First-principles data

trigonal BaCaCdBr6 in P-31c, no. 163 by r²SCAN+rVV10 → mean net atomic charge of Ba from Bader analysis 1.60 e, mean net atomic charge of Ca from Bader analysis 1.57 e, mean net atomic charge of Cd from Bader analysis 1.11 e, mean net atomic charge of Br from Bader analysis -0.71 e
Sr2PtNpO6 in C2/m by r²SCAN → theoretical energy band gap 1.0 eV
Sc3RhGa3Ge2 in P-62m by r²SCAN → magnitude of e²qQ/h at the Ge site 39.7 MHz, frequency of the uppermost Ge NQR line 6.61 MHz
monoclinic Rb6Cu2O5 in Cm, no. 8 by r²SCAN shifted to the HSE06 gap → refractive index at 589 nm at 40° to the c axis 1.71, refractive index at 589 nm for light polarized along b 1.86, index of refraction at 589 nm along a principal axis tilted 44° from a 2.39